[HSE06 on r2SCAN geometries] amorphous In-Zn oxide (In:Zn = 5:1), In atom (with a share of the trapped electrons; neighbours O at 2.17, 2.25, 2.30, 2.32 and 2.45 Å; nearest metal Zn at 2.79 Å; 3.53 Å from the defect) at interstitial H (charge -1; as a hydroxyl; nearest metals Zn at 2.4 Å, In at 2.6 Å, In at 2.6 Å, In at 2.7 Å and In at 2.9 Å) (remark: such values missed their lab check, which had only other elements; a learned potential made the glass; metals trap two of the electrons, and in HSE06 such forms are almost never as stable as charge +1; includes a lasting rearrangement of the glass): quadrupole coupling C_Q of ¹¹⁵In = -326 MHz, field-gradient asymmetry η = 0.06
[HSE06 on r2SCAN geometries] a-In-Ga-O (cation ratio In:Ga = 1:1), In atom (bonded to 6 O; 3.91 Å from the defect) at an O vacancy (charge 0; the missing O was bonded to 3 In and 1 Ga; nearest metals In at 1.7 Å, Ga at 1.8 Å, In at 2.2 Å, In at 2.6 Å and Ga at 3.0 Å) (remark: such values missed their lab check, which had only other elements; a learned potential made the glass): quadrupole coupling C_Q of ¹¹⁵In = 260 MHz
[DFT-r2SCAN] a-In-Ga-O (cation ratio In:Ga = 3:1), In atom (bonded to 6 O; 3.78 Å from the defect) at an O vacancy with one H 3.2 Å away (charge -1; as H on metal; the missing O was bonded to 4 In; the metals nearest to the vacant site are In at 1.8 Å, In at 1.8 Å, In at 2.4 Å, In at 3.8 Å and In at 3.8 Å) (remark: such values missed their lab check, which had only other elements; a learned potential made the glass; metals trap two of the electrons, and in HSE06 such forms are almost never as stable as charge +1): quadrupole coupling C_Q of ¹¹⁵In = 173 MHz, field-gradient asymmetry η = 0.60
[HSE06 on r2SCAN geometries] amorphous 5:1:6 indium-gallium-zinc oxide, In atom (bonded to 5 O at 2.13 to 2.33 Å), pristine, quenched model 5 (remark: such values missed their lab check, which had only other elements; a learned potential made the glass): quadrupole coupling C_Q of ¹¹⁵In = -130 MHz
[HSE06 on r2SCAN geometries] amorphous In-Ga-Zn oxide (In:Ga:Zn = 10:1:1), In atom (bonded to 5 O at 2.02 to 2.19 Å), defect-free, quenched sample 6 (remark: such values missed their lab check, which had only other elements; a learned potential made the glass): quadrupole coupling C_Q of ¹¹⁵In = -93 MHz
[DFT-r2SCAN] amorphous In-Zn oxide (In:Zn = 2:1), In atom (bonded to 6 O; 2.64 Å from the defect) at interstitial H (charge +1; as a hydroxyl; nearest metals Zn at 2.4 Å, In at 2.6 Å, Zn at 2.8 Å, In at 2.9 Å and In at 2.9 Å) (remark: such values missed their lab check, which had only other elements; a learned potential made the glass): quadrupole coupling C_Q of ¹¹⁵In = -166 MHz, field-gradient asymmetry η = 0.84
[HSE06 on r2SCAN geometries] a-In-Ga-O (cation ratio In:Ga = 1:2), In atom (bonded to 5 O at 2.03 to 2.23 Å), pristine, quenched model 7 (remark: such values missed their lab check, which had only other elements; a learned potential made the glass): quadrupole coupling C_Q of ¹¹⁵In = -305 MHz
[DFT-r2SCAN] amorphous 2:1:3 indium-gallium-zinc oxide, In atom (with a share of the trapped electrons; neighbours O at 2.13, 2.29, 2.34, 2.56 and 2.57 Å; nearest metal Zn at 2.61 Å; 2.85 Å from the defect) at interstitial H (charge -1; as a hydroxyl; nearest metals Zn at 2.5 Å, Zn at 2.6 Å, Zn at 2.6 Å, Ga at 2.7 Å and In at 2.7 Å) (remark: such values missed their lab check, which had only other elements; a learned potential made the glass; it may ionize in a larger cell; metals trap two of the electrons, and in HSE06 such forms are almost never as stable as charge +1): quadrupole coupling C_Q of ¹¹⁵In = -312 MHz, field-gradient asymmetry η = 0.42
[DFT-r2SCAN] amorphous 3:1:1 indium-gallium-zinc oxide, In atom (bonded to 6 O; 3.97 Å from the defect) at an O vacancy (charge +2; the missing O was bonded to 4 In; nearest metals In at 2.2 Å, In at 2.4 Å, In at 2.5 Å, In at 2.8 Å and Zn at 3.3 Å) (remark: such values missed their lab check, which had only other elements; a learned potential made the glass; includes a lasting rearrangement of the glass): quadrupole coupling C_Q of ¹¹⁵In = 97 MHz, field-gradient asymmetry η = 0.68
[DFT-r2SCAN] amorphous 3:2:1 indium-gallium-zinc oxide, In atom (bonded to 5 O at 2.08 to 2.20 Å), pristine, quenched model 3 (remark: such values missed their lab check, which had only other elements; a learned potential made the glass): quadrupole coupling C_Q of ¹¹⁵In = 223 MHz, field-gradient asymmetry η = 0.26
[HSE06 on r2SCAN geometries] amorphous In-Ga oxide (In:Ga = 2:1), In atom (bonded to 5 O; to 6 O without the defect; 2.23 Å from the defect) at an O vacancy (charge 0; the missing O was bonded to 4 In; nearest metals In at 1.6 Å, In at 2.2 Å, In at 2.2 Å, In at 2.6 Å and In at 3.6 Å) (remark: such values missed their lab check, which had only other elements; a learned potential made the glass): quadrupole coupling C_Q of ¹¹⁵In = 261 MHz
[HSE06 on r2SCAN geometries] amorphous In-Zn oxide (In:Zn = 1:1), In atom (bonded to 5 O and 1 H; to 5 O without the defect; 2.07 Å from the defect) at an O vacancy holding two H (charge 0; as two H on metals; the missing O was bonded to 3 In and 1 Zn; nearest metals Zn at 1.9 Å, In at 2.1 Å, In at 2.2 Å, In at 2.8 Å and In at 3.0 Å) (remark: such values missed their lab check, which had only other elements; a learned potential made the glass): quadrupole coupling C_Q of ¹¹⁵In = -131 MHz
[LAK on r2SCAN geometries] amorphous In-Ga-Zn oxide (In:Ga:Zn = 2:3:1), In atom (bonded to 5 O; to 6 O without the defect; 2.52 Å from the defect) at an O vacancy holding one H (charge +1; as H on metal; the missing O was bonded to 1 In and 2 Ga; nearest metals Ga at 1.6 Å, In at 2.5 Å, Ga at 2.8 Å, Ga at 2.8 Å and In at 3.2 Å) (remark: such values missed their lab check, which had only other elements; a learned potential made the glass; includes a lasting rearrangement of the glass): quadrupole coupling C_Q of ¹¹⁵In = 332 MHz
[HSE06 on r2SCAN geometries] amorphous 4:1:1 indium-gallium-zinc oxide, In atom (with a share of the trapped electrons; neighbours O at 2.11, 2.12, 2.17 and 2.17 Å; nearest metal In at 2.94 Å; 1.87 Å from the defect) at an O vacancy (charge 0; the missing O was bonded to 2 In and 1 Ga; nearest metals In at 1.3 Å, In at 1.9 Å, Ga at 2.6 Å, Zn at 3.1 Å and In at 3.9 Å) (remark: such values missed their lab check, which had only other elements; a learned potential made the glass): quadrupole coupling C_Q of ¹¹⁵In = 174 MHz, field-gradient asymmetry η = 0.65
[DFT-r2SCAN] amorphous In2O3, In atom (neighbours O at 2.04, 2.09, 2.12 and 2.12 Å; nearest metal In at 3.10 Å; 3.42 Å from the defect) at interstitial H (charge +1; as a hydroxyl; nearest metals In at 2.6 Å, In at 2.6 Å, In at 2.6 Å, In at 2.7 Å and In at 2.8 Å) (remark: such values missed their lab check, which had only other elements; a learned potential made the glass): quadrupole coupling C_Q of ¹¹⁵In = 219 MHz, field-gradient asymmetry η = 0.23
[LAK on r2SCAN geometries] amorphous In-Ga-Zn oxide (In:Ga:Zn = 2:1:2), In atom (bonded to 5 O; 2.79 Å from the defect) at interstitial H (charge -1; as a hydroxyl; nearest metals Zn at 2.5 Å, In at 2.7 Å, In at 2.8 Å, In at 3.0 Å and Zn at 3.1 Å) (remark: such values missed their lab check, which had only other elements; a learned potential made the glass; metals trap two of the electrons, and in HSE06 such forms are almost never as stable as charge +1; includes a lasting rearrangement of the glass): quadrupole coupling C_Q of ¹¹⁵In = 282 MHz
[HSE06 on r2SCAN geometries] amorphous 1:1:4 indium-gallium-zinc oxide, In atom (bonded to 5 O; to 4 O without the defect; 3.18 Å from the defect) at an O vacancy holding one H (charge +1; as H on metal; the missing O was bonded to 1 In and 2 Zn; nearest metals Zn at 1.7 Å, Zn at 1.7 Å, Zn at 2.8 Å, In at 3.0 Å and In at 3.3 Å) (remark: such values missed their lab check, which had only other elements; a learned potential made the glass; includes a lasting rearrangement of the glass): quadrupole coupling C_Q of ¹¹⁵In = 235 MHz
[DFT-r2SCAN] amorphous 1:4:1 indium-gallium-zinc oxide, In atom (bonded to 5 O; to 6 O without the defect; 3.58 Å from the defect) at interstitial H (charge +1; as a hydroxyl; nearest metals Ga at 2.4 Å, Ga at 2.4 Å, Ga at 2.7 Å, In at 3.1 Å and Ga at 3.1 Å) (remark: such values missed their lab check, which had only other elements; a learned potential made the glass): quadrupole coupling C_Q of ¹¹⁵In = 186 MHz, field-gradient asymmetry η = 0.87